Calculated properties

At the r2SCAN+rVV10 level, a random alloy of PtTe$_{0.48}$Se$_{1.52}$ in P$\bar{3}$m1 shows a formation energy per atom of -0.42 eV atom⁻¹.